## WMoSe2Te2 in P-6m2
PBE+D3(BJ) results
theoretical band gap: 0.67 eV